Calculated properties

- zinc orthosilicate (Fd-3m): r2SCAN meta-GGA formation energy per atom -2.2 eV/atom; vs lab value: Zn2SiO4 (R-3): formation enthalpy -1636.7 kJ/mol (298 K)
- Cu2Bi2O2SSe (P4mm): PBEsol+D3(BJ) formation energy per atom -0.8 eV/atom
- AuAg3 (P-6m2): MS-PBEl formation energy per atom 0.0 eV/atom
- Sc3ZnAl3Ge2 (P-62m): DFT (PBEsol) formation energy per atom -0.6 eV/atom
- MgCd4TeS4 (Imm2): PET-OMat-S (machine-learned potential) formation energy per atom -0.7 eV/atom
- Hf3GeO8 (Pmmm): r2SCAN meta-GGA formation energy per atom -3.2 eV/atom
- YRhH6 (R-3m): HSE06 hybrid DFT (remark: doubtful: it includes the strain energy of another functional's geometry) formation energy per atom -0.5 eV/atom
- rhodium(III) fluoride (R-3c): vdW-DF formation energy per atom -1.9 eV/atom; vs lab value: formation enthalpy -143.6 kcal/mol (298 K)